Calculated properties

Q: What does DFT (PBE) give for BaTi3S6 (space group P-31m)?
A: The formation energy per atom is -1.58 eV/atom.

Q: What does r2SCAN+rVV10 give for Nb3Cl7 (space group I4/m)?
A: The formation energy per atom is -1.54 eV/atom.

Q: What does r2SCAN+D4 give for LaBi2O4Br (space group P4/mmm)?
A: The formation energy per atom is -2.17 eV/atom.

Q: What does r2SCAN+rVV10 give for Cs2CaF4 (space group I4/mmm)?
A: The formation energy per atom is -3.55 eV/atom.

Q: What does DFT (r2SCAN) give for LiBa2P (space group P63/mmc)?
A: The formation energy per atom is -0.78 eV/atom.

Task: estimate the r2SCAN+rVV10 result for CdAl2SiSe6 (space group C2).
Answer: formation energy per atom -0.79 eV/atom

Q: What does r2SCAN+rVV10 give for SrZnSb2 (space group P4/nmm)?
A: The formation energy per atom is -0.68 eV/atom.

Q: What does DFT (r2SCAN) give for Pd4Hg (space group I4/m)?
A: The formation energy per atom is -0.14 eV/atom.

Q: What does DFT (r2SCAN) give for Ga2CrGeO8 (space group Amm2)?
A: The formation energy per atom is -1.81 eV/atom.

Experimentally, TiB (Pnma) has a formation enthalpy of -160 kJ/mol (298 K).
Task: estimate the r2SCAN+rVV10 result for CrB-type TiB (NSP calculation).
Answer: formation energy per atom -0.90 eV/atom

Task: estimate the DFT (LDA) result for MgPd2In2Sn (space group R3m).
Answer: formation energy per atom -0.50 eV/atom

Task: estimate the DFT (r2SCAN) result for HoWO4Cl (space group C2/m).
Answer: formation energy per atom -2.84 eV/atom

Task: estimate the DFT (r2SCAN) result for Pd2Sb (space group P-62m).
Answer: formation energy per atom -0.41 eV/atom

Task: estimate the r2SCAN+rVV10 result for Na2Ru3Rh3P5 (space group I-4m2).
Answer: formation energy per atom -0.71 eV/atom

Q: What does r2SCAN+rVV10 give for Ba2Pt2SiI2 (space group I4/mmm)?
A: The formation energy per atom is -1.30 eV/atom.

Task: estimate the r2SCAN+rVV10 result for EuPb2Sb2 (space group P-3m1).
Answer: formation energy per atom -0.52 eV/atom